DFT results

According to PBEsol+DMFT, Ta4WV in P4/mmm, No. 123 has a largest persistent d-electron local moment in the paramagnet of 0.500 μB, a max. d-shell μ_inst of 1.905 μB and a mass enhancement m*/m of 1.146.
At the WC level, HgBiOSe in C2, No. 5 shows a ΔEf of -0.65 eV/atom.
According to r2SCAN, TiRuAl2 in F-43m, No. 216 (pressurized to 8 GPa) (remark: without LO-TO splitting) has a maximum zone-center phonon frequency (no LO-TO splitting) of 410 cm^-1.
At the PBEsol level, W3B2 in P4/mbm, No. 127 shows a lowest q = 0 optical phonon frequency ν_opt (minus sign if imaginary) of 106.1 cm^-1, a ρab (phonon-limited, 300 K) of 18.09 μΩ·cm, a 300 K lattice-scattering resistivity along c of 28.50 μΩ·cm, an EPC constant λ of 0.662 and a mean free path le of conduction electrons at 300 K of 5.053 nm.
According to vdW-DF-cx, HfNiGe in Pnma has an average DOS within approximately ±0.4 eV of the Fermi level of 0.395 states/eV per atom.
At the PET-MAD-S 1.6 (machine-learned potential) level, LiTl4Br3I2 in C2/m, No. 12 shows a ΔEf of -1.11 eV/atom.
According to HSE06, PtCuAl2 in P-6m2 has an average DOS within approximately ±0.2 eV of the Fermi level of 0.241 states/eV per atom, a Voigt–Reuss–Hill shear modulus of 51.27 GPa, a Young's modulus (Voigt–Reuss–Hill average) of 136.6 GPa, a stiffness matrix element C11 of 179.2 GPa, a stiffness matrix element C12 of 106.6 GPa and a stiffness matrix element C13 of 100.6 GPa.
According to SOGGA, CsLuInF7 in Amm2, No. 38 has a calculated minimum direct band gap of 4.312 eV.
According to LDA, Ge3Sn3S4Se2 in P3m1, No. 156 has a ΔEf of -0.40 eV/atom.
At the r2SCAN level, ordered KTa0.5Nb0.5O3 in Imm2, No. 44 (remark: doubtful: the cell and its end members may not have kept one structure) shows an energy relative to the composition-weighted average of KNbO3 and KTaO3 in their Amm2 forms of 2.833 meV/atom.
At the rVV10 level, AgAuCl4 in C2/c, No. 15 shows a ΔEf of -0.54 eV/atom.
According to PET-OMAD-S (machine-learned potential), K2PtS2 in Immm, No. 71 has a ΔEf of -0.97 eV/atom.
According to HSE12, BaZn4La in F-43m, No. 216 has an average DOS within approximately ±0.2 eV of the Fermi level of 0.632 states/eV per atom.
At the SCAN level, ordered AlAs0.8Sb0.2 in I-4, No. 82 (remark: doubtful) shows a CBM effective mass of 0.32 m0.
According to HLE17, Y2Sc6O in Fm-3m has an average DOS within approximately ±0.2 eV of the Fermi level of 1.560 states/eV per atom.
According to HSE06, Zr2S in P6_3/mmc, No. 194 (remark: without LO-TO splitting) has a maximum zone-center phonon frequency (no LO-TO splitting) of 330 cm^-1.